Computed values

HSE06 run on monoclinic HfO2 [P21/c], Se_O defect, O site, CN = 3 (Hf), d_avg = 2.08 Å, M = 0 μB (q = +2), 1 μB (q = +1) (remark: it has rearranged away from the named sites; one charge is never the lowest (negative U); from an extrapolated curve; such barriers missed their lab check, and real ones can be far lower) finished: Eb,n (classical, CC diagram, q = +2 before capture) = 0.20 eV